r2SCAN+rVV10 and r2SCAN predicts that AgYTeSe (space group P2$_1$) has a second-order elastic constant C$_{11}$ of 73.9 GPa, a second-order elastic constant C$_{12}$ of 42.4 GPa, a second-order elastic constant C$_{13}$ of 42.6 GPa, a second-order elastic constant C$_{22}$ of 84.3 GPa, a second-order elastic constant C$_{23}$ of 41.0 GPa and a second-order elastic constant C$_{33}$ of 79.7 GPa.
r2SCAN predicts that Ca2Al2SiO7 (space group P21) has a second-order elastic constant C$_{44}$ of 79.2 GPa, a second-order elastic constant C$_{55}$ of 43.2 GPa, a second-order elastic constant C$_{66}$ of 34.8 GPa, a second-order elastic constant C$_{15}$ of -0.3 GPa, a second-order elastic constant C$_{25}$ of 1.6 GPa and a second-order elastic constant C$_{35}$ of -3.6 GPa.
r2SCAN predicts that BaNb2N4 (space group Cc) has a second-order elastic constant C$_{46}$ of -1.6 GPa.
r2SCAN+rVV10 and r2SCAN predicts that Al$_2$Cu$_2$Te$_3$S (space group C2) has a second-order elastic constant C$_{44}$ of 38.3 GPa, a second-order elastic constant C$_{55}$ of 26.6 GPa, a second-order elastic constant C$_{66}$ of 41.2 GPa, a second-order elastic constant C$_{15}$ of -11.1 GPa, a second-order elastic constant C$_{25}$ of 1.4 GPa and a second-order elastic constant C$_{35}$ of 9.6 GPa.
r2SCAN predicts that Ag5AuF4 (space group Cm) has a second-order elastic constant C$_{46}$ of 0.7 GPa.
r2SCAN predicts that HgAgPS$_4$ (space group Pc) has a second-order elastic constant C$_{44}$ of 16.2 GPa, a second-order elastic constant C$_{55}$ of 16.8 GPa, a second-order elastic constant C$_{66}$ of 12.6 GPa, a second-order elastic constant C$_{15}$ of 3.8 GPa, a second-order elastic constant C$_{25}$ of -1.9 GPa and a second-order elastic constant C$_{35}$ of -2.2 GPa.
r2SCAN+U and HSE06 predicts that TiSc$_2$MnO$_6$ (space group R3) has a second-order elastic constant C$_{15}$ of 3.5 GPa.
r2SCAN+U and HSE06 gives BaMnS$_2$O$_8$ (space group P321) a second-order elastic constant C$_{11}$ of 57.8 GPa, a second-order elastic constant C$_{12}$ of -1.6 GPa, a second-order elastic constant C$_{13}$ of 30.7 GPa, a second-order elastic constant C$_{33}$ of 84.3 GPa, a second-order elastic constant C$_{44}$ of 31.4 GPa and a second-order elastic constant C$_{14}$ of 6.3 GPa.